According to rev-vdW-DF2//r²SCAN+rVV10, the reaction AsH2C(CH3)3(g) → AsHC(CH3)3* + H* (dissociative adsorption) at two bonded surface atoms (bare Ge and bare Ge) on H-terminated Ge(110) except at the reaction site (surface supercell of 1.36 nm²) (remark: r2SCAN+rVV10 missed its lab check on barriers) has an activation barrier relative to the adsorbed state of 0.73 eV, a transition state energy with respect to the isolated reactants of -0.12 eV and a reverse activation energy of 1.12 eV.
At the RPBE//r²SCAN+rVV10 level, the reaction SiH4(g) → SiH3* + H* (dissociative adsorption) at the two atoms of one dimer (bare Si and bare Si) on clean silicon (001) 2×1 surface under an equibiaxial in-plane strain of −1.5% (surface supercell of 2.29 nm²) (remark: not checked against measurements) shows an E_ads of the unreacted molecule (negative = bound) of 0.01 eV and an energy of the product relative to the separated reactants of -1.65 eV.
According to r²SCAN+rVV10, EtSH adsorbed on fluorinated α-Al2O3(0001), with 15.3 bridging F per nm² (non-dissociative adsorption, θ = 0.73 nm⁻²) (remark: not checked against measurements) has an adsorption energy E_ads (negative = exothermic) of -0.28 eV.
According to harmonic transition-state theory on RPBE//rev-vdW-DF2, the reaction AlH3* → AlH2* + H* on W(110) has a log10 of the forward rate constant in s⁻¹ at 200 °C of 12.7, a log10 of the forward rate constant in s⁻¹ at 300 °C of 12.7, a log10 of the forward rate constant in s⁻¹ at 400 °C of 12.7, a log10 of the reverse rate coefficient in s⁻¹ per surface site at 300 °C, for unit coverages of the reacting species of 11.2 and a log₁₀ of the surface reaction probability per collision from the gas phase at 300 °C of 0.0.
At the ωB97M-V//r²SCAN+rVV10 level, NF₃ adsorbed on AlN(0001) with NH₂ on 3/4 of the top Al atoms and NH₃ on the remaining 1/4 (non-dissociative adsorption, θ = 1.00 nm⁻²) (remark: not checked against measurements; the slab has an unscreened polarization field) shows an adsorption energy E_ads (negative = exothermic) of -0.19 eV.
At the LAK on r²SCAN geometries level, an O atom (bonded to 3 Zn; to 4 Zn without the defect; 1.76 Å from the defect) at interstitial H (charge -1; as a hydroxyl; nearest metals Zn at 2.4 Å, Zn at 2.4 Å, Zn at 2.4 Å, Zn at 2.9 Å and Zn at 3.0 Å) in InGaZnO₄ in the amorphous state (remark: such values missed their lab check; a learned potential made the glass; metals trap two of the electrons, and in HSE06 such forms are almost never as stable as charge +1; includes a lasting rearrangement of the glass) shows a ¹⁷O quadrupolar coupling constant C_Q of 3.44 MHz.
At the ωB97M-V//r²SCAN+rVV10 with a CCSD(T) cluster correction level, the reaction Si2H6(g) + H* → SiH3* + SiH4(g) (exchange with a surface group; the molecule's Si atom gives one of its own H atoms to the leaving group, and takes the surface's) at a surface Si atom on Si(001)-(2×1)-H surface, one Ge atom located just below the surface reaction site (surface supercell of 2.36 nm²) (remark: not checked against measurements) shows an activation barrier relative to the adsorbed state of 2.02 eV, a transition state energy with respect to the isolated reactants of 1.55 eV, a barrier for the back reaction of the adsorbed products of 2.07 eV and an energetic span δE, max(Ej − Ei) with state j after state i, desorption included of 2.02 eV.
At the r²SCAN on r²SCAN+rVV10 geometries level, one He atom in Ga₂O₃ in the amorphous state (at one supercell's bottleneck, ringed by 5 Ga and 5 O atoms and centred 1.52 Å from the nearest atom of the empty host, with a closest He–O contact of 1.98 Å) (remark: not checked against measurements; a learned potential made the glass) shows an Ea for permeation (highest transition state on the easiest route through the glass vs. the free gas) of 1.86 eV and an energy barrier for diffusion along the easiest path through the glass (highest point minus lowest-energy site) of 1.69 eV.
At the binary-encounter-Bethe (BEB) theory on Hartree-Fock orbitals with an ωB97M-V threshold level, gaseous Ru(CO)2(NH3) (name: amminedicarbonylruthenium) (remark: not checked against measurements; Hartree-Fock's electronic state may differ from DFT's) shows a Maxwell-averaged electron ionisation rate coefficient ⟨σv⟩ at Te = 2 eV of 1.3e-15 m³/s, a Maxwell-averaged electron ionisation rate coefficient ⟨σv⟩ at Te = 3 eV of 6.2e-15 m³/s, a Maxwell-averaged electron ionisation rate coefficient ⟨σv⟩ at Te = 5 eV of 2.7e-14 m³/s and a Maxwell-averaged electron ionisation rate coefficient ⟨σv⟩ at Te = 10 eV of 1.1e-13 m³/s.
According to r2SCAN, antipolar orthorhombic (Pbca) ZrO2 with Ga on 3.12% of the cation sites, Sc on 3.12% of the cation sites and compensating vacancies on 1.56% of the O sites (stress-free, one quasi-random Zr30GaScO63 cell) (remark: not checked against measurements) has a calculated band gap (counting any defect levels) of 4.16 eV.
At the scalar-relativistic LDA level, an isolated pair of neutral B atoms (lowest electronic state found, relative to the separate atoms) (remark: not checked against measurements) shows an interaction potential at an internuclear distance of 0.05 Å of 5357.9 eV, an interaction potential at an internuclear distance of 0.07 Å of 3453.8 eV, an interaction potential at an internuclear distance of 0.1 Å of 2104.5 eV, an interaction potential at an internuclear distance of 0.125 Å of 1512.2 eV, an interaction potential at an internuclear distance of 0.15 Å of 1134.6 eV and an interaction potential at an internuclear distance of 0.2 Å of 687.1 eV.
At the r²SCAN + Boltzmann transport with electron-phonon scattering level, zirconium monochloride (R3̄m, rhombohedral) (remark: this method missed its lab check; without dispersion, so weakly bound layers or chains may lie too far apart; the lattice has imaginary phonons at 295 K in one or more functionals) shows an a-axis phonon-limited resistivity at 295 K of 188 uOhm cm, a ρph along the c axis at 295 K of 32600 uOhm cm, a phonon-limited electrical resistivity at 295 K from the direction-averaged conductivity of 282 uOhm cm and an electron mean free path λ at 295 K, from the ρλ product and the phonon-limited resistivity of 2.91 nm.
At the transition-state theory on optB88-vdW//r²SCAN+rVV10 level, the reaction C3H7Cl2Si* + H2 → C3H8Cl2Si + H* at a full inhibitor layer of trichloro(propyl)silane (bound by Si(nPr)Cl3 + H* → SiC3H7Cl2* + HCl; 2.6 per nm²) on amorphous Si₃N₄ film surface with NH₂ and NH site densities of 4.3 and 4.3 nm⁻², respectively (in-plane cell area 1.16 nm², pressure of the gas 10 Pa) (remark: r2SCAN+rVV10 missed its lab check on layers' densities and losses; its edge-sharing tetrahedra may be unusually reactive; one patch of a glass that a learned potential made; the slab has a lower form) shows a log10 k_des (k_des in s⁻¹) for the gaseous product at 250 °C of 11.1.
According to HSE06 on r²SCAN geometries, an O atom (bonded to 1 In, 1 Ga and 1 Zn; 3.29 Å from the defect) at interstitial H (charge -1; as H on metal; nearest metals In at 1.7 Å, Zn at 2.3 Å, Ga at 3.0 Å, In at 3.4 Å and In at 3.4 Å) in amorphous In-Ga-Zn oxide (In:Ga:Zn = 2:1:1) (remark: such values missed their lab check; a learned potential made the glass; usually not the lowest form at this charge) has a ¹⁷O quadrupolar coupling constant C_Q of 5.42 MHz.
According to CCSD(T)//PBE0-D3(BJ), the gas-phase reaction GeH3(OH) → GeH2 + H2O (remark: not checked against measurements) has a 298 K reaction enthalpy of 162.4 kJ/mol.
At the r2SCAN level, an O atom (bonded to 2 In and 1 Ga; to 1 In and 2 Ga without the defect; 3.71 Å from the defect) at an O vacancy (charge 0; the missing O was bonded to 1 In and 2 Ga; nearest metals In at 1.7 Å, Ga at 1.8 Å, Ga at 2.5 Å, Ga at 3.3 Å and In at 3.4 Å) in In-Ga-O in the amorphous phase (In:Ga at. ratio 2:1) (remark: such values missed their lab check; a learned potential made the glass; includes a lasting rearrangement of the glass) shows a ¹⁷O quadrupolar coupling constant C_Q of 6.49 MHz and an electric-field-gradient (EFG) asymmetry η of 0.58.
At the PBEsol (partly with r²SCAN force constants) + T-matrix and Boltzmann transport level, the Sb_In defect in bixbyite indium oxide (In(S₆) site, q = +2, without phonon-carrier scattering, n_def = 1e20 cm⁻³) (remark: the same calculation in r2SCAN missed its lab check on dopants that give free carriers; the defect's scattering is probably a little low) shows a lattice thermal conductivity at 300 K with a boundary scattering length of 20 nm of 3.46 W/mK, a lattice thermal conductivity at 300 K with a boundary scattering length of 100 nm of 5.80 W/mK and a lattice thermal conductivity at 300 K with a boundary scattering length of 1000 nm of 9.77 W/mK.
At the PBEsol + defect scattering theory level, the Va_Al defect in Al-W compound Al₅W (P6₃22, hexagonal) (crystallographic position 2d, occupied by Al in the ideal crystal) (remark: not checked against measurements; only the initial slope, as a whole at.% may add far less) shows a Δρ0,avg/c in the dilute limit of 16.7 μΩ cm per at.%.
According to B2GP-PLYP-D3(BJ)//ωB97X-D3(BJ), gaseous SMe (name: methanethiyl radical) has an adiabatic ionisation energy of 9.13 eV and an adiabatic electron affinity Eea of 1.72 eV.
According to transition-state theory on ωB97M-V//r²SCAN+rVV10, Hf(NO3)4 adsorbed on a-TiO₂ (4.1 OH/nm²) (in-plane cell area 1.46 nm², pressure of the gas 10 Pa) (remark: not checked against measurements; one patch of a glass that a learned potential made) has a log10(θ) at adsorption-desorption equilibrium for the intact molecule, 250 °C, reactions ignored of -0.1.
At the r²SCAN+rVV10 level, 1,3-dimethylimidazol-2-ylidene adsorbed on bare Ru(0001) (1.01 nm² cell) shows a change in the cell's dipole moment on adsorption (positive if its positive end points outward) of 0.85 e Å, a work function change upon adsorption of -1.55 eV, a vibrational zero-point term in the adsorption energy of -0.02 eV and an adsorption entropy from harmonic vibrational frequencies at 250 °C and 1 bar of -219 J/(mol K).
At the r2SCAN level, an extra Mo atom in amorphous Ta2O5 (charge +4, Fermi level at mid-gap, mean over cells' lowest sites) (remark: not checked against measurements; a learned potential made the glass) shows an insertion energy relative to bulk Mo of -1.68 eV and an E_sol vs. isolated Mo atom of -7.30 eV.
According to HSE06 (relaxed in HSE06), one added water molecule (whole or as two hydroxyls) in amorphous In-Ga-Zn oxide (In:Ga:Zn = 5:1:3) (at a site beside a void where it rests at charge 0 as two hydroxyls, with O bonded to In at 2.09 Å, In at 2.21 Å, and O bonded to Zn at 2.06 Å, In at 2.16 Å, In at 2.45 Å) (remark: a learned potential made the glass; not checked against measurements, and a related check on crystals missed; one site in one model; includes a lasting rearrangement of the glass) has a relative energy of the two-OH form (intact molecule taken as zero) of -1.10 eV.
At the LAK level, ScNi₂Si₂ (scandium nickel silicide) (I4/mmm, tetragonal) (cell and coordinates from the r²SCAN meta-GGA) shows a ρ₀λ product along a (constant mean free path approximation) of 11.2 ×10⁻¹⁶ Ω m², a c-axis ρ₀λ figure of merit in the constant-mean-free-path approximation of 6.61 ×10⁻¹⁶ Ω m² and a resistivity-mean free path product ρλ in the constant-λ approximation (from the orientationally averaged conductivity) of 9.11 ×10⁻¹⁶ Ω m².